Computed values

When MoOF₂ on Mo(321) is calculated with rev-vdW-DF2 (remark: some starts fell apart, so it may be short-lived), the change in zero-point energy upon adsorption is 0.03 eV, the net adsorbate charge (Bader partitioning of the electron density) is -1.51 e, the work function change upon adsorption at one adsorbate per 1.11 nm² is 0.20 eV and the highest unscaled harmonic adsorbate frequency ω_max is 525 1/cm.
When YAuSi (P6₃/mmc, #194) (r2SCAN structure) is calculated with HSE06, the resistivity–mean free path product for transport along a, constant-λ approximation is 24.3 ×10⁻¹⁶ Ω m², the resistivity–mean free path product for transport along c, constant-λ approximation is 19.1 ×10⁻¹⁶ Ω m² and the resistivity times electron mean free path (same λ for all states, from the directional mean of the conductivity) is 22.3 ×10⁻¹⁶ Ω m².